Computed values

- amorphous In-Zn-O with In:Zn = 1:2, Zn atom (bonded to 5 O; 2.47 Å from the defect) at interstitial H (charge +1; as a hydroxyl; nearest metals Zn at 2.4 Å, Zn at 2.4 Å, Zn at 2.5 Å, Zn at 2.6 Å and In at 2.8 Å): DFT (r2SCAN) (remark: not checked against measurements; a learned potential made the glass; without the cell's charged background, about 0.2 eV higher per unit of positive charge; with the core hole its sign may differ) initial-state Zn 1s binding energy relative to the average for zinc in the defect-free film -0.03 eV, Zn 1s binding energy shift in the initial-state approximation, relative to the same atom without the defect 0.23 eV